First-principles data

PBEsol gives the (101̄0) surface of Hf₆PtTe₂ (space group P6̄2m) (slab thickness = 13.2 Å) a surface energy γ of 1.41 J m⁻².

HSE06 predicts that the (001) surface of Pt₃Ag₂ (space group I4/mmm) (slab thickness = 10.1 Å) (remark: doubtful: it includes the strain energy of another functional's geometry) has a surface energy γ of 0.88 J m⁻².

SevenNet-l3i5 (machine-learned potential) gives the (001) surface of LaSn (space group Cmcm) (slab thickness = 11.0 Å) a surface energy γ of 0.58 J m⁻².

r²SCAN predicts that the (110) surface of Cs2TiF6 (space group Fm-3m) (9.5 Å film) has a surface energy γ of 0.15 J m⁻².

r²SCAN predicts that the (100) surface of Ba₂Cu₂Cd₂S₅ (space group C2/m) (slab thickness = 13.2 Å) has a surface energy γ of 0.53 J m⁻².

HSE06 gives the (112̄0) surface of Mo₂CSi (space group P6̄m2) (slab thickness = 5.9 Å) (remark: doubtful: it includes the strain energy of another functional's geometry) a surface energy γ of 2.52 J m⁻².

LDA predicts that the (100) surface of Sc₅Bi (space group Cmmm) (slab thickness = 4.5 Å) (remark: doubtful: it includes the strain energy of another functional's geometry) has a surface energy γ of 1.33 J m⁻².

r²SCAN+SOC gives the (110) surface of Ta₈Zn (space group I4/mmm) (slab thickness = 13.6 Å) (remark: doubtful: it includes the strain energy of another functional's geometry) a surface energy γ of 2.75 J m⁻².

HSE06 gives the (010) surface of Ca₂SnSe₄ (space group Pbam) (slab thickness = 11.7 Å) a surface energy γ of 0.57 J m⁻².

PBEsol gives the (101̄1) surface of Au₇Ag₆ (space group R3̄m) (slab thickness = 13.9 Å) (remark: doubtful: this method may have relaxed the cell to another structure than the given one) a surface energy γ of 0.90 J m⁻².

PBEsol gives the (101̄0) surface of Ta₂NbP₃ (space group R32) (slab thickness = 9.9 Å) a surface energy γ of 2.79 J m⁻².

HISS gives the (100) surface of LaRuGe (space group P4/nmm) (slab thickness = 8.6 Å) (remark: doubtful: it includes the strain energy of another functional's geometry) a surface energy γ of 1.28 J m⁻².